First-principles data

1. orthorhombic Eu₂RhIrSn₄ (Amm2): DFT (r2SCAN) electrons per atom (filled shells, Ir 5d) 8.2, band centre from the Fermi level (filled shells, Ir 5d) -2.64 eV, electrons per atom (filled shells, Sn 5s) 1.3, band centre from the Fermi level (filled shells, Sn 5s) -7.73 eV, electrons per atom (filled shells, Sn 5p) 2.6, band centre from the Fermi level (filled shells, Sn 5p) -3.10 eV
2. orthorhombic Sc₃Mg₂Hf₂ (Cmmm): DFT (r2SCAN) electrons per atom (filled shells, Sc 3d) 1.9, band centre from the Fermi level (filled shells, Sc 3d) -1.07 eV, electrons per atom (filled shells, Hf 5d) 3.3, band centre from the Fermi level (filled shells, Hf 5d) -1.39 eV